Computed values

[r2SCAN] Rb2MgZnF6 (P4/mmm): average Rb Bader charge = 0.90 e, average Mg Bader charge = 1.80 e, average Zn Bader charge = 1.52 e, average F Bader charge = -0.85 e
[r2SCAN] Li3LaSb2 (P-3m1): average Li Bader charge = 0.86 e, average La Bader charge = 1.60 e, average Sb Bader charge = -2.09 e
[r2SCAN] Ni₂Sn₄Y₃ (C2/m, no. 12): average Y Bader charge = 1.59 e, average Ni Bader charge = -0.61 e, average Sn Bader charge = -0.89 e
[r2SCAN] Ge₂O₇Pb₂Tl₂ (P3̄m1, no. 164): average Tl Bader charge = 0.79 e, average Pb Bader charge = 1.27 e, average Ge Bader charge = 2.46 e, average O Bader charge = -1.29 e
[r2SCAN] SrHgZn2F8 (I-4): average Sr Bader charge = 1.73 e, average Hg Bader charge = 1.40 e, average Zn Bader charge = 1.49 e, average F Bader charge = -0.76 e
[r2SCAN+U] CsF₆Ni₂ (Fd3̄m, no. 227): average Cs Bader charge = 0.95 e, average Ni Bader charge = 1.63 e, average F Bader charge = -0.70 e
[r2SCAN] IrNbP (P6̄2m, no. 189): average Nb Bader charge = 1.38 e, average Ir Bader charge = -0.77 e, average P Bader charge = -0.61 e
[r2SCAN+rVV10] C₁₀H₈N₄S (P3₂21, no. 154): average C Bader charge = 0.39 e, average H Bader charge = 0.13 e, average N Bader charge = -1.33 e, average S Bader charge = 0.36 e
[r2SCAN] Au₆InZr (C2/m, no. 12): average Zr Bader charge = 1.88 e, average Au Bader charge = -0.46 e, average In Bader charge = 0.87 e
[r2SCAN] HfIrIn (P-62m): average Hf Bader charge = 1.69 e, average Ir Bader charge = -1.85 e, average In Bader charge = 0.16 e
[r2SCAN+rVV10] C₇H₈Cl₂Pt (C2/c, no. 15): average Pt Bader charge = 0.62 e, average C Bader charge = -0.05 e, average H Bader charge = 0.10 e, average Cl Bader charge = -0.53 e
[r2SCAN] Ti3Ag (Pm-3n): average Ti Bader charge = 0.68 e, average Ag Bader charge = -2.03 e